{"formula": "Mg2GeSiN4", "sg": "Pc", "case": "+1% uniaxial strain along [100]", "xc": "DFT (LDA)", "lattice constant a [Å]": 5.098, "lattice constant b [Å]": 6.478, "lattice constant c [Å]": 5.339, "density [g/cm³]": 3.867, "mean distance to the nearest neighbour [Å]": 1.849, "shortest distance from Si to its first shell of neighbours [Å]": 1.743}
{"formula": "α-Si3N4", "case": "-2.25% biaxial strain in the (0001) plane", "xc": "DFT-PBEsol", "lattice constant a [Å]": 7.599, "lattice constant c [Å]": 5.714, "density [g/cm³]": 3.261, "mean distance to the nearest neighbour [Å]": 1.716, "shortest distance from N to its first shell of neighbours [Å]": 1.707, "longest distance from N to its first shell of neighbours [Å]": 1.743, "experiment": "unstrained Si3N4 (α, P31c): a = 7.759, c = 5.613 Å, density = 3.19 g/cm³"}
{"formula": "HfTaFe4", "sg": "P63mc", "xc": "DFT-PBE", "lattice constant a [Å]": 4.863, "lattice constant c [Å]": 7.932, "density [g/cm³]": 11.91, "mean distance to the nearest neighbour [Å]": 2.558, "shortest distance from Hf to its first shell of neighbours [Å]": 2.840, "longest distance from Hf to its first shell of neighbours [Å]": 2.980}
{"formula": "TiW3C2N2", "sg": "P3m1", "xc": "DFT-PBEsol", "lattice constant a [Å]": 2.882, "lattice constant c [Å]": 11.22, "density [g/cm³]": 13.40, "mean distance to the nearest neighbour [Å]": 2.156, "shortest distance from W to its first shell of neighbours [Å]": 2.131, "longest distance from W to its first shell of neighbours [Å]": 2.210}
{"formula": "nitratine (NaNO3)", "case": "+1.5% biaxial strain in the (11-20) plane", "xc": "DFT-PBE", "lattice constant a [Å]": 5.209, "lattice constant c [Å]": 17.29, "density [g/cm³]": 2.109, "mean distance to the nearest neighbour [Å]": 1.504, "shortest distance from N to its first shell of neighbours [Å]": 1.268, "longest distance from N to its first shell of neighbours [Å]": 1.269, "experiment": "unstrained NaNO3 (soda niter (calcite type), R-3c): a = 5.07, c = 16.829 Å (298 K, X-ray diffraction); unstrained NaNO3 (soda niter, R-3c): density = 2.27 g/cm³"}
{"formula": "PdPt5Ge2Si", "sg": "Amm2", "case": "+2.4% biaxial strain in the (001) plane", "xc": "DFT-PBEsol", "lattice constant a [Å]": 3.646, "lattice constant b [Å]": 11.67, "lattice constant c [Å]": 6.373, "density [g/cm³]": 15.37, "mean distance to the nearest neighbour [Å]": 2.467, "shortest distance from Pd to its first shell of neighbours [Å]": 2.458}
{"formula": "Ti2Ba2N3F3", "sg": "Cm", "xc": "DFT-PBE", "lattice constant a [Å]": 5.811, "lattice constant b [Å]": 5.822, "lattice constant c [Å]": 8.975, "density [g/cm³]": 5.135, "mean distance to the nearest neighbour [Å]": 2.117, "β of the conventional cell [°]": 90.40}
{"formula": "MoW4N5", "sg": "P-6m2", "case": "+2% uniaxial strain along [0001]", "xc": "DFT-PBEsol", "lattice constant a [Å]": 2.830, "lattice constant c [Å]": 14.64, "density [g/cm³]": 14.74, "mean distance to the nearest neighbour [Å]": 2.181, "shortest distance from N to its first shell of neighbours [Å]": 2.151, "longest distance from N to its first shell of neighbours [Å]": 2.231}
{"formula": "Co2Ni3Si10", "sg": "Immm", "case": "+2% biaxial strain in the (001) plane", "xc": "DFT-PBEsol", "lattice constant a [Å]": 3.852, "lattice constant b [Å]": 5.443, "lattice constant c [Å]": 18.62, "density [g/cm³]": 4.889, "mean distance to the nearest neighbour [Å]": 2.298, "shortest distance from Ni to its first shell of neighbours [Å]": 2.309}
{"formula": "LaCu2", "sg": "P6/mmm", "case": "at 3 GPa", "xc": "DFT-PBE", "lattice constant a [Å]": 4.311, "lattice constant c [Å]": 3.747, "density [g/cm³]": 7.324, "mean distance to the nearest neighbour [Å]": 2.698, "shortest distance from La to its first shell of neighbours [Å]": 3.115, "longest distance from La to its first shell of neighbours [Å]": 3.115, "experiment": "LaCu2 (AlB2 type, P6/mmm) at ambient pressure: a = 4.346, c = 3.807 Å (X-ray powder diffraction)"}
{"formula": "HfO2", "sg": "C2/m", "case": "-1.6% biaxial strain in the (100) plane", "xc": "DFT-r2SCAN", "lattice constant a [Å]": 13.20, "lattice constant b [Å]": 3.886, "lattice constant c [Å]": 6.850, "density [g/cm³]": 8.267, "mean distance to the nearest neighbour [Å]": 1.974, "shortest distance from O to its first shell of neighbours [Å]": 1.900, "experiment": "unstrained HfO2 (phase not stated): density = 10.2 g/cm³"}
{"formula": "ReVS3Te", "sg": "P3m1", "xc": "PBE+D3(BJ)", "lattice constant a [Å]": 3.290, "lattice constant c [Å]": 12.02, "density [g/cm³]": 6.796, "mean distance to the nearest neighbour [Å]": 2.419}
{"formula": "CdI2-type PtSe2", "xc": "PBE+D3(BJ)", "lattice constant a [Å]": 3.771, "lattice constant c [Å]": 4.818, "density [g/cm³]": 9.878, "mean distance to the nearest neighbour [Å]": 2.526, "shortest distance from Se to its first shell of neighbours [Å]": 2.526, "longest distance from Se to its first shell of neighbours [Å]": 2.526, "experiment": "a = 3.732, c = 5.072 Å (CdI2 type), density = 9.53 g/cm³"}
{"formula": "TiGeSi", "sg": "F222", "xc": "DFT-PBEsol", "lattice constant a [Å]": 4.877, "lattice constant b [Å]": 8.363, "lattice constant c [Å]": 8.616, "density [g/cm³]": 5.616, "mean distance to the nearest neighbour [Å]": 2.571, "shortest distance from Si to its first shell of neighbours [Å]": 2.570}
{"formula": "Ga2InN3", "sg": "I-4m2", "xc": "DFT-r2SCAN", "lattice constant a [Å]": 3.285, "lattice constant c [Å]": 14.10, "density [g/cm³]": 6.471, "mean distance to the nearest neighbour [Å]": 1.992}
{"formula": "AlGa2InAs4", "sg": "Cm", "case": "+1.5% uniaxial strain along [001]", "xc": "DFT (LDA)", "lattice constant a [Å]": 13.37, "lattice constant b [Å]": 4.028, "lattice constant c [Å]": 7.124, "density [g/cm³]": 5.105, "mean distance to the nearest neighbour [Å]": 2.452, "shortest distance from As to its first shell of neighbours [Å]": 2.420}
{"formula": "W2Mo2S7Te", "sg": "P3m1", "case": "+0.75% biaxial strain in the (0001) plane", "xc": "PBE+D3(BJ)", "lattice constant a [Å]": 3.214, "lattice constant c [Å]": 24.57, "density [g/cm³]": 6.886, "mean distance to the nearest neighbour [Å]": 2.437, "shortest distance from W to its first shell of neighbours [Å]": 2.420, "longest distance from W to its first shell of neighbours [Å]": 2.421}
{"formula": "In3P2As", "sg": "Cm", "case": "-3% biaxial strain in the (001) plane", "xc": "DFT-PBEsol", "lattice constant a [Å]": 17.75, "lattice constant b [Å]": 4.084, "lattice constant c [Å]": 8.608, "density [g/cm³]": 5.261, "mean distance to the nearest neighbour [Å]": 2.527, "shortest distance from P to its first shell of neighbours [Å]": 2.507}
{"formula": "TiCrCN", "sg": "Cm", "case": "+2.4% biaxial strain in the (001) plane", "xc": "DFT-PBEsol", "lattice constant a [Å]": 5.183, "lattice constant b [Å]": 3.062, "lattice constant c [Å]": 4.997, "density [g/cm³]": 5.634, "mean distance to the nearest neighbour [Å]": 2.079, "shortest distance from Ti to its first shell of neighbours [Å]": 2.108}
{"formula": "Sc5InN6", "sg": "C2/m", "xc": "DFT-PBEsol", "lattice constant a [Å]": 10.54, "lattice constant b [Å]": 3.192, "lattice constant c [Å]": 9.018, "density [g/cm³]": 5.130, "mean distance to the nearest neighbour [Å]": 2.218, "β of the conventional cell [°]": 115.3}
{"formula": "PbO", "case": "sheet, +2.4% uniaxial strain in its plane, at right angles to a shortest lattice vector", "xc": "DFT-r2SCAN", "lattice constant a [Å]": 4.694, "lattice constant b [Å]": 5.790, "mean distance to the nearest neighbour [Å]": 2.224, "height between the outermost atoms [Å]": 2.708, "shortest distance from Pb to its first shell of neighbours [Å]": 2.224, "longest distance from Pb to its first shell of neighbours [Å]": 2.466}
{"formula": "Al8Fe4Tb", "sg": "I4/mmm", "xc": "DFT-PBE", "lattice constant a [Å]": 8.707, "lattice constant c [Å]": 5.023}
{"formula": "InTe", "sg": "R3m", "case": "+1.2% biaxial strain in the (0001) plane", "xc": "PBE+D3(BJ)", "lattice constant a [Å]": 4.360, "lattice constant c [Å]": 25.70, "density [g/cm³]": 5.708, "mean distance to the nearest neighbour [Å]": 2.823, "shortest distance from Te to its first shell of neighbours [Å]": 2.862, "longest distance from Te to its first shell of neighbours [Å]": 2.866, "experiment": "unstrained InTe (tetragonal, I4/mcm): density = 6.29 g/cm³"}
{"formula": "MnS", "sg": "P63/mmc", "case": "at 15 GPa", "xc": "DFT-PBE", "lattice constant a [Å]": 3.192, "lattice constant c [Å]": 5.550, "density [g/cm³]": 5.899, "mean distance to the nearest neighbour [Å]": 2.307, "shortest distance from S to its first shell of neighbours [Å]": 2.307, "longest distance from S to its first shell of neighbours [Å]": 2.307, "experiment": "MnS (α, green, cubic, Fm-3m) at ambient pressure: density = 4.06 g/cm³"}
{"formula": "ZrHfCN", "sg": "R3m", "xc": "DFT-r2SCAN", "lattice constant a [Å]": 3.261, "lattice constant c [Å]": 16.01, "density [g/cm³]": 9.996, "mean distance to the nearest neighbour [Å]": 2.293}
{"formula": "Fe2PI", "sg": "P-6m2", "xc": "DFT-PBE", "lattice constant a [Å]": 3.571, "lattice constant c [Å]": 6.331, "density [g/cm³]": 6.401, "mean distance to the nearest neighbour [Å]": 2.415}
{"formula": "Ti4LaCa2LiO12", "sg": "I4/mmm", "case": "at 16 GPa", "xc": "DFT (LDA)", "lattice constant a [Å]": 5.277, "lattice constant c [Å]": 14.94, "density [g/cm³]": 4.867, "mean distance to the nearest neighbour [Å]": 2.016, "shortest distance from Li to its first shell of neighbours [Å]": 2.638, "longest distance from Li to its first shell of neighbours [Å]": 2.683}
{"formula": "W4Se7Te", "sg": "P3m1", "case": "-4.5% biaxial strain in the (0001) plane", "xc": "PBE+D3(BJ)", "lattice constant a [Å]": 3.158, "lattice constant c [Å]": 26.30, "density [g/cm³]": 10.35, "mean distance to the nearest neighbour [Å]": 2.530, "shortest distance from Se to its first shell of neighbours [Å]": 2.509, "longest distance from Se to its first shell of neighbours [Å]": 2.517}
{"formula": "NbMo2ReS8", "sg": "P-6m2", "case": "-1.5% biaxial strain in the (0001) plane", "xc": "PBE+D3(BJ)", "lattice constant a [Å]": 3.153, "lattice constant c [Å]": 23.83, "density [g/cm³]": 5.886, "mean distance to the nearest neighbour [Å]": 2.406, "shortest distance from Mo to its first shell of neighbours [Å]": 2.398, "longest distance from Mo to its first shell of neighbours [Å]": 2.403}
{"formula": "Zr3HfO8", "sg": "I-42m", "case": "-1.6% biaxial strain in the (110) plane", "xc": "DFT-PBE", "lattice constant a [Å]": 5.105, "lattice constant c [Å]": 10.37, "density [g/cm³]": 7.137, "mean distance to the nearest neighbour [Å]": 2.072, "shortest distance from Hf to its first shell of neighbours [Å]": 2.054, "longest distance from Hf to its first shell of neighbours [Å]": 2.078}
{"formula": "SiZrO4", "sg": "I-4m2", "case": "-1.2% biaxial strain in the (001) plane", "xc": "DFT-PBE", "lattice constant a [Å]": 3.708, "lattice constant c [Å]": 10.07, "density [g/cm³]": 4.396, "mean distance to the nearest neighbour [Å]": 1.840, "shortest distance from O to its first shell of neighbours [Å]": 1.760, "longest distance from O to its first shell of neighbours [Å]": 1.879, "experiment": "unstrained SiZrO4 (phase not stated): density = 4.56 g/cm³ (theoretical density)"}
{"formula": "NbTaLa2O8", "sg": "P2", "case": "-1% uniaxial strain along [001]", "xc": "DFT-PBEsol", "lattice constant a [Å]": 5.306, "lattice constant b [Å]": 5.687, "lattice constant c [Å]": 5.402, "density [g/cm³]": 6.971, "mean distance to the nearest neighbour [Å]": 1.999, "shortest distance from Nb to its first shell of neighbours [Å]": 1.856}